Simulation summary

PBEsol+DMFT gives Pd6CoFe [P4/mmm] a maximum PM-phase persistent d-shell moment of 3.003 Bohr magnetons and an instantaneous d-shell moment (maximum over sites) of 3.114 Bohr magnetons.
PBEsol+DMFT predicts that Pt5NiAu4 [P4/mmm] has a maximum PM-phase persistent d-shell moment of 0.435 Bohr magnetons, an instantaneous d-shell moment (maximum over sites) of 1.056 Bohr magnetons and a mass enhancement factor of 1.280.
PBEsol+DMFT gives iron(II) sulfide [P-6m2] (at 6 GPa) (remark: not the ground state) a maximum PM-phase persistent d-shell moment of 1.387 Bohr magnetons, an instantaneous d-shell moment (maximum over sites) of 2.153 Bohr magnetons and a mass enhancement factor of 2.839.
PBEsol+DMFT predicts that GaFe2C [P-6m2] (-3% biaxial strain in the (10-10) plane) has a maximum PM-phase persistent d-shell moment of 0.643 Bohr magnetons, an instantaneous d-shell moment (maximum over sites) of 1.802 Bohr magnetons and a mass enhancement factor of 1.893.
PBEsol+DMFT predicts that SnNi5Mg [P4/mmm] has a maximum PM-phase persistent d-shell moment of 0.180 Bohr magnetons, an instantaneous d-shell moment (maximum over sites) of 0.966 Bohr magnetons and a mass enhancement factor of 1.700.
PBEsol+DMFT predicts that TiNi5As [P4/mmm] has a maximum PM-phase persistent d-shell moment of 0.041 Bohr magnetons, an instantaneous d-shell moment (maximum over sites) of 1.601 Bohr magnetons and a mass enhancement factor of 1.303.
PBEsol+DMFT gives NbMn2CoO6 [P1] a maximum PM-phase persistent d-shell moment of 4.707 Bohr magnetons and an instantaneous d-shell moment (maximum over sites) of 4.737 Bohr magnetons.
PBEsol+DMFT predicts that LiTiPtGa [F-43m] has a maximum PM-phase persistent d-shell moment of 0.062 Bohr magnetons and an instantaneous d-shell moment (maximum over sites) of 1.618 Bohr magnetons.
PBEsol+DMFT gives Hf4TiTa [Amm2] a maximum PM-phase persistent d-shell moment of 0.362 Bohr magnetons, an instantaneous d-shell moment (maximum over sites) of 1.672 Bohr magnetons and a mass enhancement factor of 1.076.
PBEsol+DMFT predicts that Cu3TiZr2 [P4/mmm] has a maximum PM-phase persistent d-shell moment of 0.458 Bohr magnetons, an instantaneous d-shell moment (maximum over sites) of 1.711 Bohr magnetons and a mass enhancement factor of 1.141.
PBEsol+DMFT gives CoMoWTi [Imm2] (+1% uniaxial strain along [010]) a maximum PM-phase persistent d-shell moment of 0.498 Bohr magnetons, an instantaneous d-shell moment (maximum over sites) of 1.731 Bohr magnetons and a mass enhancement factor of 1.447.
PBEsol+DMFT gives tetragonal chromium monoboride (at 5 GPa) a maximum PM-phase persistent d-shell moment of 0.170 Bohr magnetons, an instantaneous d-shell moment (maximum over sites) of 1.860 Bohr magnetons and a mass enhancement factor of 1.230.